Simulation summary

crystal & case & method & remark & result \\
\hline
the gas-phase abstraction PtCl2(CO)2 + CH3 → PtCl(CO)2 + CH3Cl & - & r2SCAN-D4//ωB97X-D3(BJ) & the same calculation in ωB97M-V missed its lab check on activation energies; strong spin-orbit coupling is left out & activation enthalpy at 298 K (from separated reactants, doublet path) 48.2 kJ/mol \\
homogeneous gas reaction in which Mo(CO)₅ oxidatively adds SiH₂Cl₂ to afford Mo(SiH₂Cl)Cl(CO)₅ & - & PW6B95-D3(BJ)//ωB97X-D3(BJ) & the same calculation in ωB97M-V missed its lab check on activation energies & activation enthalpy at 298 K (from separated reactants, singlet path) 7.9 kJ/mol \\
gas-phase reaction BiH2Me → BiH + CH4 & - & ωB97M-V//PBE0-D3(BJ) & not checked against measurements; the products need a change of spin & activation enthalpy at 298 K (one step) 151.7 kJ/mol; Gibbs energy of activation at 298 K and 1 bar (one step) 150 kJ/mol; Gibbs energy of activation at 500 K and 1 bar (one step) 149 kJ/mol; Gibbs energy of activation at 700 K and 1 bar (one step) 149 kJ/mol \\
gas-phase reaction NbH5 + H2O → NbH4(OH) + H2 & - & r2SCAN-D4//ωB97M-V & not checked against measurements; the reactants first form a complex; the barrier from the reactants' complex may be much higher & activation enthalpy at 298 K (one step, from separated reactants) -82.4 kJ/mol \\
BCl$_2$ + CH$_3$Cl abstraction channel of the gas-phase BCl$_3$ + CH$_3$ reaction & - & PBE0-D3(BJ)//ωB97X-D3(BJ) & the same calculation in ωB97M-V missed its lab check on activation energies; the saddle lies below the separated products & activation enthalpy at 298 K (from separated reactants, doublet path) 121.1 kJ/mol \\
the gas-phase protolysis Rh(CH2CHCHCH2)Cp + HCOOH → Rh(CH2CHCHCH2)(HCOO) + CpH & - & PBE0-D3(BJ)//ωB97X-D3(BJ) & the same calculation in ωB97M-V missed its lab check on activation energies; the saddle lies below the separated products & activation enthalpy at 298 K (from separated reactants, singlet path) 103.6 kJ/mol \\
gas-phase reaction Hf(MeCp)2(CH3)2 + Si(NH2)4 → Hf(NHSi(NH2)3)(MeCp)2(CH3) + CH4 & second reactant: a molecular model of an amino group; surface modeled: silicon nitride & PW6B95-D3(BJ)//ωB97X-D3(BJ) & not checked against measurements & activation enthalpy at 298 K (from separated reactants, singlet path) 52.9 kJ/mol \\
gas-phase reaction As(NMe2)3 + H2O → As(NMe2)2(OH) + HNMe2 & - & r2SCAN-D4//PBE0-D3(BJ) & not checked against measurements; the barrier from the reactants' complex may be much higher & activation enthalpy at 298 K (one step, from separated reactants) 56.1 kJ/mol \\